Crystal  Symmetry  Case  Functional  Average volume per atom [Å³/atom]
CoFeMn10  Cmmm  1/1 SL  MACE-MPA-0 (machine-learned potential)  11.0
Sc4Cu2ZnAl  R-3m  -  MACE-MPA-0 (machine-learned potential)  18.2
MgGeSbAs  I212121  3/3 SL  HSE06  27.8
GaIr3Er2  R-3m  -  MACE-MPA-0 (machine-learned potential)  17.9